monazite-type O$_4$PY / r2SCAN shifted to the HSE06 gap / photon energy at which the direct absorption coefficient reaches 1 μm⁻¹: 7.83 eV / calculated absorption edge offset above E$_g$: 0.21 eV / photon energy at which the direct absorption coefficient reaches 10 μm⁻¹: 8.15 eV / direct-transition absorption coefficient α(589 nm): 0.00 per μm / photovoltaic efficiency limit of a 0.5 μm film from direct optical transitions: 0.0 %
F$_9$K$_5$Th (Cmc2$_1$) / r2SCAN shifted to the HSE06 gap / photon energy at which the direct absorption coefficient reaches 1 μm⁻¹: 8.39 eV / calculated absorption edge offset above E$_g$: 0.19 eV / photon energy at which the direct absorption coefficient reaches 10 μm⁻¹: 9.21 eV / direct-transition absorption coefficient α(589 nm): 0.00 per μm / photovoltaic efficiency limit of a 0.5 μm film from direct optical transitions: 0.0 %
PaGeO4Cl (C2/m) / r2SCAN shifted to the HSE06 gap / photon energy at which the direct absorption coefficient reaches 1 μm⁻¹: 4.27 eV / calculated absorption edge offset above E$_g$: 0.11 eV / photon energy at which the direct absorption coefficient reaches 10 μm⁻¹: 4.51 eV / direct-transition absorption coefficient α(589 nm): 0.00 per μm / photovoltaic efficiency limit of a 0.5 μm film from direct optical transitions: 0.0 %
CuO$_8$P$_2$Ra$_2$ (C2/m) / r2SCAN shifted to the HSE06 gap / photon energy at which the direct absorption coefficient reaches 1 μm⁻¹: 4.18 eV / calculated absorption edge offset above E$_g$: 0.03 eV / photon energy at which the direct absorption coefficient reaches 10 μm⁻¹: 4.18 eV / direct-transition absorption coefficient α(589 nm): 0.00 per μm / photovoltaic efficiency limit of a 0.5 μm film from direct optical transitions: 0.0 %
KMnF3 (Imma) / r2SCAN+U shifted to the HSE06 gap / photon energy at which the direct absorption coefficient reaches 1 μm⁻¹: 6.31 eV / calculated absorption edge offset above E$_g$: 1.10 eV / photon energy at which the direct absorption coefficient reaches 10 μm⁻¹: 6.88 eV / direct-transition absorption coefficient α(589 nm): 0.00 per μm / photovoltaic efficiency limit of a 0.5 μm film from direct optical transitions: 0.0 %
C$_{16}$H$_{10}$S$_2$ (P$\bar{1}$) / r2SCAN+rVV10 shifted to the HSE06 gap / photon energy at which the direct absorption coefficient reaches 1 μm⁻¹: 3.76 eV / calculated absorption edge offset above E$_g$: 0.07 eV / photon energy at which the direct absorption coefficient reaches 10 μm⁻¹: 3.93 eV / direct-transition absorption coefficient α(589 nm): 0.00 per μm / photovoltaic efficiency limit of a 0.5 μm film from direct optical transitions: 0.4 %
AlH$_6$I$_3$N$_2$ (C2/m) / r2SCAN shifted to the HSE06 gap with spin–orbit coupling / photon energy at which the direct absorption coefficient reaches 1 μm⁻¹: 3.54 eV / calculated absorption edge offset above E$_g$: 0.38 eV / photon energy at which the direct absorption coefficient reaches 10 μm⁻¹: 4.82 eV / direct-transition absorption coefficient α(589 nm): 0.00 per μm / photovoltaic efficiency limit of a 0.5 μm film from direct optical transitions: 1.1 %
Ba$_3$N$_4$W (Pbca) / r2SCAN shifted to the HSE06 gap / photon energy at which the direct absorption coefficient reaches 1 μm⁻¹: 3.04 eV / calculated absorption edge offset above E$_g$: 0.12 eV / photon energy at which the direct absorption coefficient reaches 10 μm⁻¹: 3.37 eV / direct-transition absorption coefficient α(589 nm): 0.00 per μm / photovoltaic efficiency limit of a 0.5 μm film from direct optical transitions: 4.2 %
Br$_6$InTl$_2$Tm (R3) / r2SCAN+rVV10 shifted to the HSE06 gap (remark: 4f levels left out) / photon energy at which the direct absorption coefficient reaches 1 μm⁻¹: 3.50 eV / calculated absorption edge offset above E$_g$: 0.17 eV / photon energy at which the direct absorption coefficient reaches 10 μm⁻¹: 3.74 eV / direct-transition absorption coefficient α(589 nm): 0.00 per μm / photovoltaic efficiency limit of a 0.5 μm film from direct optical transitions: 1.4 %
MoO$_5$Te (Cc) / r2SCAN shifted to the HSE06 gap / photon energy at which the direct absorption coefficient reaches 1 μm⁻¹: 3.39 eV / calculated absorption edge offset above E$_g$: 0.16 eV / photon energy at which the direct absorption coefficient reaches 10 μm⁻¹: 3.58 eV / direct-transition absorption coefficient α(589 nm): 0.00 per μm / photovoltaic efficiency limit of a 0.5 μm film from direct optical transitions: 1.8 %
BaCaSe$_3$Zn (Cmcm) / r2SCAN+rVV10 shifted to the HSE06 gap / photon energy at which the direct absorption coefficient reaches 1 μm⁻¹: 3.09 eV / calculated absorption edge offset above E$_g$: 0.40 eV / photon energy at which the direct absorption coefficient reaches 10 μm⁻¹: 4.09 eV / direct-transition absorption coefficient α(589 nm): 0.00 per μm / photovoltaic efficiency limit of a 0.5 μm film from direct optical transitions: 3.5 %
Cl$_3$Cu$_3$GdH$_6$O$_6$ (P$\bar{3}$m1) / r2SCAN shifted to the HSE06 gap / photon energy at which the direct absorption coefficient reaches 1 μm⁻¹: 4.03 eV / calculated absorption edge offset above E$_g$: 0.06 eV / photon energy at which the direct absorption coefficient reaches 10 μm⁻¹: 4.26 eV / direct-transition absorption coefficient α(589 nm): 0.00 per μm / photovoltaic efficiency limit of a 0.5 μm film from direct optical transitions: 0.0 %
F$_6$PbZn$_2$ (P$\bar{3}$1m) / r2SCAN shifted to the HSE06 gap with spin–orbit coupling / photon energy at which the direct absorption coefficient reaches 1 μm⁻¹: 5.70 eV / calculated absorption edge offset above E$_g$: 0.34 eV / photon energy at which the direct absorption coefficient reaches 10 μm⁻¹: 5.81 eV / direct-transition absorption coefficient α(589 nm): 0.00 per μm / photovoltaic efficiency limit of a 0.5 μm film from direct optical transitions: 0.0 %
C12H20CuN10O6 (P-1) / r2SCAN+rVV10 shifted to the HSE06 gap / photon energy at which the direct absorption coefficient reaches 1 μm⁻¹: 4.27 eV / calculated absorption edge offset above E$_g$: 0.02 eV / photon energy at which the direct absorption coefficient reaches 10 μm⁻¹: 5.80 eV / direct-transition absorption coefficient α(589 nm): 0.00 per μm / photovoltaic efficiency limit of a 0.5 μm film from direct optical transitions: 0.0 %
Na2HPO3 (P21/c) / r2SCAN shifted to the HSE06 gap / photon energy at which the direct absorption coefficient reaches 1 μm⁻¹: 7.85 eV / calculated absorption edge offset above E$_g$: 0.25 eV / photon energy at which the direct absorption coefficient reaches 10 μm⁻¹: 8.29 eV / direct-transition absorption coefficient α(589 nm): 0.00 per μm / photovoltaic efficiency limit of a 0.5 μm film from direct optical transitions: 0.0 %
ClH$_3$Mg$_2$O$_3$ (Pnma) / r2SCAN shifted to the HSE06 gap / photon energy at which the direct absorption coefficient reaches 1 μm⁻¹: 6.94 eV / calculated absorption edge offset above E$_g$: 0.09 eV / photon energy at which the direct absorption coefficient reaches 10 μm⁻¹: 7.57 eV / direct-transition absorption coefficient α(589 nm): 0.00 per μm / photovoltaic efficiency limit of a 0.5 μm film from direct optical transitions: 0.0 %